First-principles data

Formula & Space group & Theory & B$_{0}$ [GPa] \\
\hline
Ta$_{3}$Bi$_{4}$IO$_{16}$ & P1 & r2SCAN+rVV10 & 86 \\
Mo$_{2}$NiO$_{7}$ & P2$_{1}$ & r2SCAN+U & 29 \\
BeZn$_{7}$TeSe$_{7}$ & P3m1 & DFT (r2SCAN) & 63 \\
In$_{2}$Ca$_{5}$O$_{6}$ & R$\bar{3}$m & DFT (r2SCAN) & 55 \\
RhCu7Al6 & R-3m & DFT (r2SCAN) & 151 \\
NbPt2 & Immm & r2SCAN+rVV10 & 274 \\
PtCu$_{6}$O$_{8}$ & Pmmm & DFT (r2SCAN) & 118 \\
GaCrO4 & C2/m & DFT (r2SCAN) & 63 \\
Sn$_{3}$Ti$_{4}$CaO$_{12}$ & Pmmn & DFT (r2SCAN) & 79 \\
KLaF$_{4}$ (potassium lanthanum fluoride) & I4$_{1}$/amd & DFT (r2SCAN) & 61 \\
RuSc$_{6}$NaI$_{12}$ & R$\bar{3}$ & r2SCAN+rVV10 & 21 \\
Ga$_{2}$IrCa$_{6}$ & P$\bar{6}$2m & DFT (r2SCAN) & 38 \\